Simulation summary

Calculations on a 2D slab of TaSe2 (ε_biax = -2% in plane) with DFT-PBEsol yield a wavenumber of the lowest-lying optical phonon at the Brillouin zone centre (negative if imaginary) of 137.3 cm^-1.
With DFT-PBE, we obtain for CuAg2TeS3Cl [Cm] a wavenumber of the lowest-lying optical phonon at the Brillouin zone centre (negative if imaginary) of 32.93 cm^-1.
With DFT-PBE, we obtain for PbTiO3 [No. 221] (constrained to the PbHfO3 lattice) a wavenumber of the lowest-lying optical phonon at the Brillouin zone centre (negative if imaginary) of -349.9 cm^-1, a ⟨ε∞⟩ of 9.012, a long-wavelength refractive index n∞ averaged over polarisation directions of 3.002 and a double refraction (ne − no) of 0.000. In the lab, unstrained PbTiO3 (P4mm) shows an electronic permittivity of 7 (300 K). In the lab, unstrained PbTiO3 (tetragonal, P4mm) shows a refractive index of 2.75 (at 589 nm).
Calculations on KBiNb2O6 [No. 123] with SevenNet-l3i5 (machine-learned potential) yield a wavenumber of the lowest-lying optical phonon at the Brillouin zone centre (negative if imaginary) of -93.94 cm^-1.
With SevenNet-l3i5 (machine-learned potential), we obtain for NbRu2Ag [No. 225] a wavenumber of the lowest-lying optical phonon at the Brillouin zone centre (negative if imaginary) of 91.74 cm^-1.
Calculations on Ca3ZnO4 [P-6m2] with MACE-MPA-0 (machine-learned potential) yield a wavenumber of the lowest-lying optical phonon at the Brillouin zone centre (negative if imaginary) of 93.90 cm^-1.
With DFT-PBEsol, we obtain for PdAgCuSb [No. 156] a wavenumber of the lowest-lying optical phonon at the Brillouin zone centre (negative if imaginary) of 68.15 cm^-1.
With PET-OMAD-S (machine-learned potential), we obtain for Al5InN6 [No. 157] (+3% biaxial (0001) strain at constant perpendicular cell length) a wavenumber of the lowest-lying optical phonon at the Brillouin zone centre (negative if imaginary) of 162.9 cm^-1.